formula	case	functional	remark	⁶⁷Zn quadrupolar coupling constant C_Q [MHz]	quadrupolar asymmetry
amorphous InGaZnO4	Zn atom (bonded to 4 O; to 5 O without the defect; 2.44 Å from the defect) at an O vacancy holding two H (charge +2; as one H on metal and a hydroxyl; the missing O was bonded to 3 In and 1 Zn; nearest metals In at 2.0 Å, In at 2.3 Å, In at 2.4 Å, Zn at 2.4 Å and Zn at 3.0 Å)	r²SCAN	such values missed their lab check; a learned potential made the glass	21.9	0.76